Simulation summary

The niobium–nitrogen complex ($\mathrm{Nb_{Hf}}$–$\mathrm{N_{i}}$) in monoclinic hafnium(IV) oxide (charge -1, spin 1/2, about C1 symmetry, nucleus: Nb with 7 O at 2.00 to 2.33 Å and 1 N at 2.10 Å, part of the defect and with the most spin) was studied in DFT-HSE06 (remark: this charge is never the stable one), where its net spin on the atom (in its Voronoi cell) equals 0.795 electrons, its net s spin on the atom (in its PAW sphere) equals 0.006 electrons, its net p spin on the atom (in its PAW sphere) equals 0.007 electrons and its net d spin on the atom (in its PAW sphere) equals 0.769 electrons.
Within DFT-HSE06, a chromium atom occupying a silicon lattice site in 3C-carborundum (3C polytype, charge 0, spin 1, about Td symmetry, nucleus: Si with 4 C at 1.89 Å, 5.34 Å from the atom with the most spin, mean of 12 alike) is found to have a net spin on the atom (in its Voronoi cell) of 0.000 electrons.